Relaxed structures from a DFT study of an O vacancy near the interface of Hf0.5Zr0.5O2/SiO2 on Si(001)

They can include metastable forms and reference structures, such as a clean host or a free molecule. Learned potentials proposed many of the starting structures, and made any amorphous part.

A periodic cell (H4Hf17O129Si122Zr16, charge +2), relaxed in HSE06:
288
Lattice="10.8885 0 0 0 10.8885 0 1.0861 -0.355 38.0228" pbc="T T T"
O 2.873 2.723 0.115
O 8.338 8.105 0.185
Si 4.042 3.85 0.302
Si 9.467 9.269 0.298
Si 1.615 1.729 0.416
Si 2.013 7.061 0.409
Si 4.112 9.388 0.441
Si 7.215 6.974 0.503
Si 7.515 1.8 0.603
Si 9.182 3.567 0.633
Si 2.833 0.05 1.629
Si 0.245 8.146 1.57
Si 8.478 0.01 1.736
Si 5.673 2.775 1.674
Si 3.03 5.454 1.732
Si 8.31 5.383 1.807
Si 5.641 8.186 1.753
Si 0.115 2.751 1.853
Si 4.272 1.371 2.994
Si 9.786 6.785 3.013
Si 1.535 9.53 3.016
Si 1.564 4.145 3.081
Si 4.351 6.791 3.138
Si 7.035 9.559 3.066
Si 9.793 1.284 3.199
Si 6.929 4.099 3.17
Si 5.628 0.014 4.395
Si 2.928 2.728 4.391
Si 8.353 2.695 4.441
Si 0.213 5.475 4.45
Si 2.917 8.177 4.392
Si 8.405 8.152 4.384
Si 5.646 5.454 4.549
Si 0.256 10.825 4.508
Si 1.607 1.358 5.802
Si 6.984 1.35 5.785
Si 4.253 4.066 5.816
Si 9.733 4.075 5.783
Si 1.57 6.832 5.787
Si 7.059 6.821 5.818
Si 4.285 9.527 5.773
Si 9.735 9.482 5.808
Si 8.358 -0.02 7.119
Si 0.209 2.71 7.14
Si 5.639 2.71 7.147
Si 2.904 5.454 7.141
Si 5.658 8.173 7.146
Si 2.949 -0.002 7.17
Si 8.391 5.429 7.173
Si 0.207 8.14 7.172
Si 9.714 1.339 8.482
Si 4.313 1.358 8.532
Si 1.557 4.094 8.498
Si 7.001 4.059 8.509
Si 4.288 6.789 8.496
Si 9.746 6.785 8.544
Si 1.569 9.509 8.511
Si 7.022 9.53 8.509
Si 11.053 -0.039 9.838
Si 2.946 2.759 9.842
Si 5.687 0.001 9.879
Si 8.348 2.678 9.863
Si 5.636 5.419 9.86
Si 11.093 5.414 9.896
Si 2.945 8.153 9.867
Si 8.365 8.158 9.873
Si 1.556 1.359 11.089
Si 9.69 4.045 11.212
Si 1.581 6.788 11.228
Si 6.981 6.793 11.204
Si 4.344 9.51 11.208
Si 7.021 1.333 11.297
Si 4.305 4.077 11.276
Si 9.701 9.514 11.267
Si 2.953 0.055 12.415
Si 11.072 2.63 12.475
Si 8.315 5.427 12.55
Si 2.957 5.479 12.619
Si 5.68 8.148 12.623
Si 11.097 8.142 12.575
Si 8.327 -0.067 12.7
Si 5.659 2.701 12.661
Si 1.543 4.015 13.775
Si 1.654 9.565 13.757
Si 4.272 1.277 13.94
Si 9.706 6.768 13.899
Si 9.776 1.287 13.951
Si 6.988 4.109 14.019
Si 4.261 6.883 14.041
Si 6.997 9.444 14.144
Si 2.627 2.458 15.115
Si 10.897 5.156 15.076
Si 0.55 0.134 15.184
Si 8.697 2.956 15.163
Si 3.293 8.73 15.196
Si 5.095 10.359 15.229
Si 5.833 5.741 15.342
Si 8.22 7.79 15.422
O 1.546 1.346 15.62
O 9.802 4.064 15.701
O 7.042 6.733 15.825
H 0.731 5.814 16.191
O 8.084 2.203 16.491
O 3.056 3.143 16.538
H 5.362 -0.116 16.639
O 11.257 10.223 16.625
O 2.528 8.58 16.685
O 5.064 5.377 16.754
O 8.972 8.048 16.89
Si 1.359 9.312 17.535
Si 7.793 2.716 17.977
Si 2.517 3.316 18.038
O 6.426 3.566 17.986
O 1.023 3.996 18.081
Si 9.822 7.512 18.144
Si 5.237 4.636 18.162
O 10.015 5.908 18.155
O 11.267 8.226 18.256
O 9.159 3.45 18.491
Si 10.45 4.429 18.648
O 3.774 4.137 18.706
O 2.105 10.171 18.715
O 2.366 1.917 18.827
O 7.396 1.488 18.932
O 5.844 5.587 19.351
Si 2.014 0.596 19.649
O 8.999 7.861 19.557
O 6.336 10.139 19.939
Si 7.347 0.511 20.173
O 11.347 0.647 20.173
O 8.859 -0.087 20.273
O 10.657 4.496 20.273
Si 6.304 5.298 20.864
O 2.912 0.56 21
Si 10.225 -0.028 21.065
Si 9.141 8.185 21.106
O 7.789 4.738 21.215
Hf 5.851 8.862 21.311
O 10.412 9.203 21.393
O 5.232 4.266 21.544
O 6.303 6.791 21.536
O 7.096 1.209 21.605
O 3.146 5.818 21.789
Zr 9.699 4.823 21.868
O 9.417 6.846 22.029
O 4.012 8.32 21.963
O 7.833 8.727 21.952
O 2.812 3.202 22.32
Si 3.841 4.446 22.303
O 1.409 7.731 22.316
Si 2.904 7.253 22.479
O 10.33 0.411 22.607
O 5.36 10.326 22.614
Hf 3.046 1.124 22.876
O 11.228 4.815 23.208
Zr 7.565 6.794 23.383
Zr 11.497 9.285 23.352
O 2.403 10.026 23.363
Hf 6.575 0.922 23.497
O 4.88 1.984 23.561
O 1.35 1.848 23.708
O 6.468 5.152 23.844
O 8.512 2.191 23.922
O 3.821 4.666 23.952
O 8.846 5.075 23.964
O 3.318 7.291 24.128
O 5.87 7.719 24.105
Zr 4.392 9.287 24.176
Hf 1.794 3.86 24.261
Hf 10.363 1.515 24.474
O 8.758 7.547 24.837
O 11.466 7.87 24.812
Zr 10.437 6.069 24.904
O 6.166 10.272 24.907
O 10.74 10.499 24.94
O 3.636 0.406 25.029
Zr 7.51 3.737 25.029
Hf 5.041 6.001 25.048
O 11.02 3.233 25.435
O 6.635 1.787 25.452
O 1.437 5.551 25.499
Zr 4.578 2.266 25.699
O 2.721 2.999 25.916
O 5.596 4.085 25.952
Hf 2.202 7.38 26.128
O 3.735 8.872 26.093
O 6.747 6.314 26.348
O 8.514 9.849 26.461
O 3.806 6.121 26.595
Zr 6.732 -0.212 26.798
O 9.839 1.429 26.839
O 9.843 6.096 26.764
O 1.405 0.819 26.915
O 8.031 3.818 26.916
Hf 8.294 7.701 26.854
O 1.344 9.169 26.971
Hf 10.447 10.291 26.963
Zr 2.985 10.56 26.978
O 4.733 0.952 27.305
Hf 1.02 2.761 27.309
O 6.536 8.829 27.611
Zr 6.558 4.99 27.95
O 9.993 8.301 27.902
O 7.263 1.184 28.179
O 1.985 6.968 28.16
O 10.396 3.903 28.256
Hf 8.884 2.465 28.361
O 2.331 3.841 28.378
O 4.977 3.753 28.516
Zr 3.435 5.556 28.609
O 8.064 6.296 28.605
Hf 9.945 5.801 28.876
O 5.283 6.458 28.923
O 2.779 9.824 28.963
O 10.673 10.475 28.982
Zr 0.867 8.587 29.076
Zr 5.644 1.963 29.263
O 0.977 1.957 29.396
O 7.392 3.515 29.411
Hf 5.827 8.397 29.485
O 5.452 10.532 29.651
O 3.785 1.575 29.916
O 11.002 7.007 30.083
O 9.299 1.906 30.26
Hf 2.412 3.034 30.298
O 2.916 5.148 30.451
O 7.444 8.288 30.45
Hf 3.677 10.436 30.596
Zr 10.939 0.58 30.702
O 9.62 4.698 30.796
O 4.457 8.548 30.952
O 0.908 9.398 30.978
O 5.894 2.577 31.288
Zr 7.976 3.297 31.465
O 2.029 0.916 31.647
O 1.1 3.711 31.742
Si 10.635 4.54 32.046
Si 7.765 8.46 32.026
O 3.566 3.432 32.122
O 7.113 4.986 32.126
O 2.447 7.267 32.339
O 9.221 7.89 32.273
Hf 11.202 7.933 32.286
O 9.921 0.19 32.37
O 7.522 10.007 32.39
Si 4.891 2.653 32.588
Zr 2.58 5.237 32.591
O 7.845 1.756 32.656
O 11.286 5.873 32.651
O 3.256 9.895 32.749
O 6.551 7.642 32.82
O 4.324 1.155 32.899
Si 8.442 0.306 33.017
O 4.779 6.009 33.023
Si 2.808 0.533 33.059
O 9.8 3.65 33.137
Hf 4.103 8.011 33.066
Si 6.431 5.991 33.17
O 5.475 3.355 33.925
O 11.198 8.79 34.034
O 1.968 0.837 34.356
O 2.473 5.281 34.513
O 8.28 0.131 34.622
O 7.241 5.88 34.566
Si 10.02 3.479 34.821
O 3.457 7.673 34.893
O 11.546 2.92 35.13
O 8.815 2.551 35.303
O 9.676 4.957 35.348
O 9.289 7.503 35.314
O 3.516 2.577 35.37
Si 1.991 1.988 35.523
Si 5.141 2.835 35.469
Si 10.766 8.196 35.48
O 6.229 1.612 35.58
Si 8.521 6.098 35.568
Si 2.478 6.528 35.558
Si 7.839 1.295 35.66
O 11.857 7.048 35.782
O 5.457 3.826 36.712
O 10.821 9.257 36.717
O 1.905 1.282 36.965
O 2.882 5.94 36.999
O 7.889 6.02 37.048
O 8.186 0.84 37.145
H 5.842 9.601 37.247
H 10.713 3.607 37.301
O 4.11 7.906 37.983

A periodic cell (H4Hf17O129Si122Zr16, charge +1, net moment 1 μB), relaxed in HSE06:
288
Lattice="10.8885 0 0 0 10.8885 0 1.0861 -0.355 38.0228" pbc="T T T"
O 2.867 2.701 0.142
O 8.335 8.089 0.219
Si 4.033 3.834 0.307
Si 9.465 9.254 0.3
Si 1.601 1.714 0.418
Si 2.01 7.043 0.396
Si 4.115 9.371 0.449
Si 7.209 6.959 0.518
Si 7.509 1.785 0.594
Si 9.179 3.551 0.638
Si 2.828 0.033 1.629
Si 0.247 8.127 1.567
Si 8.474 -0.004 1.734
Si 5.671 2.758 1.675
Si 3.022 5.438 1.731
Si 8.307 5.362 1.816
Si 5.639 8.17 1.768
Si 0.108 2.732 1.863
Si 4.273 1.349 2.994
Si 9.791 6.763 3.014
Si 1.538 9.505 3.017
Si 1.565 4.125 3.084
Si 4.348 6.767 3.141
Si 7.039 9.541 3.071
Si 9.79 1.261 3.204
Si 6.93 4.075 3.176
Si 5.63 -0.008 4.399
Si 2.931 2.704 4.392
Si 8.354 2.67 4.448
Si 8.41 8.129 4.386
Si 2.918 8.153 4.396
Si 0.216 5.452 4.453
Si 0.258 10.8 4.509
Si 5.645 5.43 4.552
Si 1.612 1.331 5.802
Si 6.989 1.322 5.792
Si 4.257 4.038 5.819
Si 9.739 4.048 5.786
Si 1.576 6.804 5.791
Si 7.064 6.795 5.818
Si 4.291 9.5 5.776
Si 9.743 9.454 5.811
Si 8.366 -0.05 7.123
Si 0.216 2.681 7.143
Si 2.911 5.425 7.146
Si 5.666 8.145 7.148
Si 2.956 -0.03 7.17
Si 5.644 2.682 7.151
Si 8.397 5.401 7.174
Si 0.214 8.111 7.176
Si 4.323 1.326 8.534
Si 9.724 1.307 8.486
Si 7.011 4.027 8.512
Si 1.566 4.062 8.502
Si 4.3 6.756 8.499
Si 9.756 6.751 8.546
Si 1.579 9.477 8.513
Si 7.034 9.496 8.514
Si 11.063 -0.075 9.84
Si 2.958 2.725 9.843
Si 5.701 -0.03 9.88
Si 8.358 2.645 9.867
Si 5.649 5.386 9.865
Si 11.101 5.38 9.9
Si 2.958 8.122 9.867
Si 8.378 8.12 9.878
Si 1.568 1.323 11.089
Si 9.699 4.009 11.219
Si 1.594 6.755 11.225
Si 7.001 6.75 11.213
Si 4.364 9.475 11.206
Si 7.037 1.297 11.303
Si 4.322 4.038 11.277
Si 9.714 9.475 11.271
Si 2.971 0.019 12.409
Si 11.081 2.588 12.474
Si 2.971 5.442 12.61
Si 8.329 5.382 12.572
Si 5.705 8.115 12.621
Si 11.112 8.104 12.578
Si 8.342 -0.107 12.707
Si 5.678 2.664 12.669
Si 1.679 9.526 13.748
Si 1.557 3.976 13.759
Si 4.29 1.233 13.938
Si 9.73 6.727 13.911
Si 9.799 1.237 13.958
Si 7.007 4.055 14.047
Si 4.289 6.839 14.021
Si 7.021 9.4 14.157
Si 2.649 2.429 15.1
Si 10.921 5.106 15.08
Si 0.587 0.09 15.188
Si 8.721 2.889 15.192
Si 3.312 8.668 15.178
Si 5.107 10.31 15.23
Si 5.85 5.708 15.345
Si 8.256 7.749 15.447
O 1.57 1.318 15.608
O 9.825 4.012 15.69
O 7.067 6.694 15.816
H 0.768 5.755 16.189
O 8.147 2.121 16.527
O 3.08 3.151 16.497
O 2.531 8.47 16.644
O 11.313 10.172 16.62
H 5.368 10.728 16.638
O 5.056 5.386 16.747
O 9.005 7.99 16.913
Si 1.41 9.243 17.527
O 6.481 3.583 17.865
Si 7.821 2.698 17.994
Si 2.564 3.281 18.016
O 1.065 3.941 18.087
Si 5.281 4.622 18.141
O 10.084 5.858 18.147
Si 9.857 7.455 18.178
O 11.294 8.199 18.271
O 9.193 3.421 18.494
O 2.241 10.095 18.649
O 2.452 1.844 18.732
O 3.828 4.09 18.684
Si 10.499 4.385 18.685
O 7.33 1.55 19.004
O 5.91 5.554 19.32
Si 2.078 0.534 19.567
O 9.031 7.769 19.584
O 11.373 0.528 19.937
O 6.328 10.139 19.965
O 8.877 -0.094 20.144
Si 7.361 0.496 20.195
O 10.711 4.439 20.291
Si 10.269 -0.096 20.885
Si 6.355 5.319 20.851
O 2.901 0.558 20.958
Si 9.175 8.104 21.141
O 7.824 4.755 21.232
O 10.424 9.171 21.323
Hf 5.879 8.9 21.39
O 5.258 4.314 21.528
O 6.323 6.821 21.494
O 7.172 1.121 21.663
O 3.166 5.886 21.752
Zr 9.751 4.616 21.93
O 4.027 8.365 21.933
O 7.876 8.728 21.95
O 9.433 6.818 22.116
O 2.859 3.251 22.248
Si 3.858 4.51 22.267
O 1.439 7.833 22.285
O 10.464 0.417 22.396
Si 2.918 7.313 22.461
O 5.281 10.421 22.65
Hf 3.143 1.155 22.823
O 11.324 5.033 23.191
Zr 7.597 6.78 23.348
Zr 11.529 9.378 23.312
O 2.446 10.089 23.387
Hf 6.568 0.954 23.564
O 4.903 2.068 23.603
O 1.486 1.875 23.657
O 3.809 4.74 23.914
O 6.469 5.183 23.855
O 8.374 2.157 23.951
O 8.858 5.05 23.994
O 5.861 7.762 24.03
Hf 10.36 1.683 24.06
O 3.308 7.35 24.118
Hf 1.797 3.914 24.198
Zr 4.405 9.333 24.219
O 10.681 -0.165 24.832
Zr 10.428 6.16 24.825
O 8.709 7.592 24.826
O 11.452 7.985 24.785
O 6.25 10.27 24.925
Hf 5.03 6.058 25.028
O 3.71 0.431 25.083
Zr 7.485 3.761 25.054
O 10.993 3.214 25.305
O 1.389 5.603 25.522
O 6.592 1.8 25.551
Zr 4.545 2.313 25.76
O 2.691 3.085 25.891
O 5.573 4.14 25.939
Hf 2.163 7.417 26.12
O 3.716 8.893 26.121
O 6.7 6.386 26.358
O 3.776 6.159 26.574
O 8.624 9.873 26.585
O 9.774 6.118 26.679
Zr 6.82 -0.144 26.82
O 1.468 0.887 26.929
O 7.983 3.86 26.946
Hf 8.296 7.702 26.856
Hf 10.535 10.537 26.889
O 1.284 9.226 26.972
Zr 3.019 10.583 27.018
O 9.935 1.578 27.079
Hf 0.937 2.827 27.229
O 4.721 0.987 27.37
O 6.537 8.901 27.622
Zr 6.508 5.036 27.943
O 1.929 6.984 28.142
O 9.961 8.033 28.117
O 7.281 1.25 28.22
O 10.389 4.032 28.254
O 2.275 3.848 28.369
Hf 8.88 2.61 28.454
O 4.932 3.76 28.477
Zr 3.375 5.563 28.578
O 8.011 6.292 28.602
Hf 9.942 5.964 28.847
O 5.218 6.495 28.913
O 10.615 10.437 28.947
O 2.767 9.832 28.98
Zr 11.707 8.607 29.087
Zr 5.621 1.996 29.265
O 0.906 1.973 29.413
O 7.309 3.57 29.465
Hf 5.792 8.423 29.47
O 5.432 10.562 29.683
O 3.75 1.601 29.935
O 11.071 7.013 30.194
O 9.255 1.965 30.327
Hf 2.355 3.043 30.278
O 2.911 5.157 30.44
O 7.39 8.279 30.465
Hf 3.658 10.467 30.609
Zr 10.888 0.584 30.677
O 9.553 4.75 30.821
O 4.442 8.576 30.972
O 11.745 9.442 30.986
O 5.846 2.602 31.312
Zr 7.924 3.335 31.496
O 1.972 0.938 31.656
O 1.056 3.765 31.721
Si 10.584 4.578 32.046
Si 7.721 8.487 32.031
O 3.502 3.445 32.14
O 7.081 5.024 32.169
O 2.411 7.285 32.333
O 9.18 7.929 32.287
Hf 11.164 7.942 32.261
O 9.881 0.215 32.367
O 7.478 10.04 32.376
Si 4.831 2.671 32.594
Zr 2.522 5.255 32.564
O 7.798 1.788 32.697
O 11.239 5.888 32.703
O 3.207 9.912 32.756
O 4.269 1.172 32.915
O 6.52 7.682 32.859
Si 8.404 0.332 33.01
O 4.748 6.039 33.039
Si 2.751 0.548 33.058
Hf 4.063 8.03 33.054
O 9.78 3.662 33.151
Si 6.394 6.031 33.198
O 5.427 3.364 33.937
O 11.181 8.781 34.043
O 1.927 0.847 34.371
O 2.454 5.286 34.502
O 8.253 0.131 34.62
O 7.199 5.908 34.602
Si 9.996 3.488 34.82
O 3.422 7.692 34.899
O 11.52 2.932 35.158
O 8.802 2.551 35.325
O 9.267 7.506 35.345
O 3.489 2.575 35.405
O 9.64 4.957 35.37
Si 1.961 1.994 35.533
Si 5.114 2.835 35.471
Si 2.458 6.529 35.543
Si 10.754 8.188 35.478
O 6.209 1.619 35.592
Si 8.493 6.105 35.581
Si 7.819 1.296 35.654
O 11.838 7.039 35.81
O 5.436 3.82 36.725
O 10.808 9.247 36.728
O 1.88 1.281 36.98
O 2.879 5.935 36.988
O 8.165 0.83 37.144
O 7.871 6.016 37.071
H 10.725 3.605 37.317
H 5.853 9.585 37.261
O 4.118 7.886 37.995
